Crystal; Space group; System; Functional; Remark; Result; experimental value
tetragonal Ti₂Cu; I4/mmm; -; r2SCAN; -; "maximum phonon frequency 305 1/cm; average phonon wavenumber 190 1/cm; Debye temperature from the mean phonon frequency 365 K; largest phonon band gap 0 1/cm; zero-point energy 35.4 meV atom⁻¹; gravimetric heat capacity at constant volume (298 K) 0.434 kJ/(kg K)"; -
orthorhombic Hg₂CdTe₂Se; Cmc2₁; conduction-band electrons; HSE06+SOC; -; maximum PF/τ at 900 K with a Seebeck coefficient of at least 100 μV/K in magnitude 3.7 ×10¹⁰ W/(m K² s); -
monoclinic LaBi₅O₉; Cm; p-type conduction; HSE06+SOC; -; "thermoelectric power at 600 K and a carrier density of 1e+18 cm⁻³ 721 μV/K; thermoelectric power at 600 K and a carrier density of 1e+19 cm⁻³ 522 μV/K; thermoelectric power at 600 K and a carrier density of 1e+20 cm⁻³ 322 μV/K; thermoelectric power at 600 K and a carrier density of 1e+21 cm⁻³ 108 μV/K"; -
RhB; P63/mmc; -; r2SCAN; -; "ρ (I ∥ a) at 300 K 8.7 μΩ·cm; resistivity parallel to c at 300 K 5.8 μΩ·cm"; -
tetragonal Cu₃AsO₄; I4̄2m; -; r2SCAN; -; incompressibility 116 GPa; -
monoclinic Ti₃SnO₇; P2₁/m; conduction-band electrons; HSE06+SOC; -; "thermoelectric power at 600 K and a carrier density of 1e+18 cm⁻³ -774 μV/K; thermoelectric power at 600 K and a carrier density of 1e+19 cm⁻³ -576 μV/K; thermoelectric power at 600 K and a carrier density of 1e+20 cm⁻³ -378 μV/K; thermoelectric power at 600 K and a carrier density of 1e+21 cm⁻³ -183 μV/K"; -
trigonal CoSnTeO₆; P3̄1c; for T = 300 K; r²SCAN+U; -; "median MFP of heat-carrying phonons 44 nm; median group velocity vg of the heat carriers 3.1 km/s; median lifetime of heat-carrying phonons 12 ps"; -
tetragonal Nb₃Ge₂; P4/mbm; -; r2SCAN; -; "ωp (E ∥ a) 4.1 eV; ħω_p,c 2.6 eV"; -
CaF2-type NiSi₂; -; -; r2SCAN; -; "√⟨u²⟩ per Cartesian component for Ni at 298 K 0.070 Å; √⟨u²⟩ per Cartesian component for Si at 298 K 0.070 Å"; -
tetragonal NbP₂S₈; P4̄n2; -; HSE06; -; "ε∞ 4.64; refractive index n 2.15; double refraction 0.340; reflectivity below the band gap 0.134; electronic polarizability 36.6 Å³ per formula unit"; -
triclinic La₄Bi₂O₉; P1; -; r2SCAN; -; static dielectric constant 17.9; -
monoclinic CoP₂O₆; C2/c; -; r²SCAN+U; -; "average on-site harmonic force constant for cobalt 188 N/m; average on-site harmonic force constant for phosphorus 1011 N/m; average on-site harmonic force constant for oxygen 392 N/m"; -
Ag2CuFeO4; P2/m; -; r²SCAN+U; may be too low, without LO-TO splitting; maximum phonon frequency 644 1/cm; -
triclinic LuMoO₄Cl; P1̄; -; r2SCAN; -; "mean phonon frequency ⟨ω⟩ for Lu atoms 122 1/cm; mean phonon frequency ⟨ω⟩ for Mo atoms 304 1/cm; mean phonon frequency ⟨ω⟩ for O atoms 437 1/cm; mean phonon frequency ⟨ω⟩ for Cl atoms 172 1/cm"; -
tetragonal Cu₂MnSnTe₄; I4̄2m; -; r²SCAN+rVV10; -; "mean phonon frequency ⟨ω⟩ for Cu atoms 125 1/cm; mean phonon frequency ⟨ω⟩ for Mn atoms 155 1/cm; mean phonon frequency ⟨ω⟩ for Sn atoms 127 1/cm; mean phonon frequency ⟨ω⟩ for Te atoms 111 1/cm"; -
orthorhombic BaCaSi; Pnma; -; r2SCAN; -; average electronic contribution to the dielectric constant 14.07; -
tetragonal Ca₄Sb₂S; I4̄2d; conduction-band electrons; r²SCAN+SOC; The undoped crystal's own electrons and holes change the coefficient by 10 μV/K or more up to 10¹⁸ per cm³ at 900 K, and the second set's often at heavier doping and lower temperature too. Those values hang on the gap, and on giving electrons and holes the same relaxation time. r2SCAN usually makes a gap too narrow. HSE06 gives these bands a gap of 1.60 eV; "thermoelectric power at 600 K and a carrier density of 1e+18 cm⁻³ -730 μV/K; thermoelectric power at 600 K and a carrier density of 1e+19 cm⁻³ -532 μV/K; thermoelectric power at 600 K and a carrier density of 1e+20 cm⁻³ -339 μV/K; thermoelectric power at 600 K and a carrier density of 1e+21 cm⁻³ -167 μV/K"; -
orthorhombic AlAsO₄; Cmmm; for T = 300 K; r2SCAN; -; "κL along a in a single 100 nm grain 24 W m⁻¹ K⁻¹; intragrain lattice thermal conductivity along b for a grain size of 100 nm 13 W m⁻¹ K⁻¹; lattice thermal conductivity along the c axis within a single 100 nm grain 40 W m⁻¹ K⁻¹"; -
aragonite-type EuCO₃; -; -; r2SCAN; -; atomic volume 12.8 Å^3/atom; -
orthorhombic LiInS₂; Pna2₁; p-type conduction; r²SCAN+SOC; -; "thermoelectric power at 300 K and a carrier density of 1e+18 cm⁻³ 601 μV/K; thermoelectric power at 300 K and a carrier density of 1e+19 cm⁻³ 405 μV/K; thermoelectric power at 300 K and a carrier density of 1e+20 cm⁻³ 222 μV/K; thermoelectric power at 300 K and a carrier density of 1e+21 cm⁻³ 90 μV/K"; -
3R-MoSeS; R3m; holes; HSE06+SOC; -; "thermoelectric power at 600 K and a carrier density of 1e+18 cm⁻³ 549 μV/K; thermoelectric power at 600 K and a carrier density of 1e+19 cm⁻³ 352 μV/K; thermoelectric power at 600 K and a carrier density of 1e+20 cm⁻³ 168 μV/K; thermoelectric power at 600 K and a carrier density of 1e+21 cm⁻³ 58 μV/K"; -
orthorhombic Sr₂Si; Pnma; -; r²SCAN+SOC; The undoped crystal's own electrons and holes change the coefficient by 10 μV/K or more up to 10¹⁸ per cm³ at 600 K and up to 10¹⁹ at 900 K, and the second set's often at heavier doping and lower temperature too. Those values, of which some even have their sign reversed, hang on the gap, and on giving electrons and holes the same relaxation time. r2SCAN usually makes a gap too narrow. HSE06 gives these bands a gap of 0.83 eV; "relaxation-time-normalized electrical conductivity of the undoped crystal parallel to the a axis at 600 K 0.0091 ×10¹⁸ per Ω m s; relaxation-time-normalized electrical conductivity of the undoped crystal parallel to the a axis at 900 K 0.13 ×10¹⁸ per Ω m s; undoped conductivity σ along lattice vector b divided by scattering time τ at 600 K 0.027 ×10¹⁸ per Ω m s; undoped conductivity σ along lattice vector b divided by scattering time τ at 900 K 0.36 ×10¹⁸ per Ω m s; intrinsic σ/τ along c at 600 K 0.0066 ×10¹⁸ per Ω m s; intrinsic σ/τ along c at 900 K 0.11 ×10¹⁸ per Ω m s"; -
Y3CuSiS7; P63; -; r2SCAN; -; "E_hull 0.0 meV atom⁻¹; energy of cohesion 5.24 eV/atom; theoretical density 4.01 g/cm³"; density = 4.069 g/cm³ (hexagonal, X-ray density)
tetragonal SiO₂; I4̄2d; conduction-band electrons; HSE06+SOC; -; "thermoelectric power at 600 K and a carrier density of 1e+18 cm⁻³ -506 μV/K; thermoelectric power at 600 K and a carrier density of 1e+19 cm⁻³ -310 μV/K; thermoelectric power at 600 K and a carrier density of 1e+20 cm⁻³ -133 μV/K"; -
tetragonal TaGa₃; I4/mmm; p-type conduction; HSE06+SOC; -; "thermoelectric power at 900 K and a carrier density of 1e+18 cm⁻³ -16 μV/K; thermoelectric power at 900 K and a carrier density of 1e+19 cm⁻³ -16 μV/K; thermoelectric power at 900 K and a carrier density of 1e+20 cm⁻³ -12 μV/K; thermoelectric power at 900 K and a carrier density of 1e+21 cm⁻³ 28 μV/K"; -
VRuAs; F-43m; -; r2SCAN; signs depend on the cell's orientation; EO coefficient r41 -1.10 pm/V; -
rhombohedral Cu₂MgSn₃S₈; R3̄m; conduction-band electrons; HSE06+SOC; -; "thermoelectric power at 300 K and a carrier density of 1e+18 cm⁻³ -428 μV/K; thermoelectric power at 300 K and a carrier density of 1e+19 cm⁻³ -264 μV/K; thermoelectric power at 300 K and a carrier density of 1e+20 cm⁻³ -124 μV/K; thermoelectric power at 300 K and a carrier density of 1e+21 cm⁻³ -30 μV/K"; -
hexagonal Nb₃AsTe₃; P6₃/m; -; r2SCAN; -; median phonon energy weighted by contribution to the resistivity at 77 K 12 meV; -
orthorhombic Rb₂LiPO₄; Cmc2₁; -; r2SCAN; -; "√⟨u²⟩ per Cartesian component for Rb at 298 K 0.132 Å; √⟨u²⟩ per Cartesian component for Li at 298 K 0.122 Å; √⟨u²⟩ per Cartesian component for P at 298 K 0.101 Å; √⟨u²⟩ per Cartesian component for O at 298 K 0.128 Å"; -
rhombohedral Co₂(SO₄)₃; R3̄c; -; HSE06; -; "ε∞ 3.84; refractive index n 1.96; double refraction 0.108; reflectivity below the band gap 0.105; electronic polarizability 25.3 Å³ per formula unit"; -
Ag3NiF7; C2/m; -; r²SCAN+U; -; "minimum nickel–fluorine bond distance d_min 1.97 Å; minimum silver–fluorine bond distance d_min 2.06 Å"; -
anti-ReO3 Cu₃N; -; -; r2SCAN; -; highest longitudinal-optic (LO) polar mode frequency 678 1/cm; -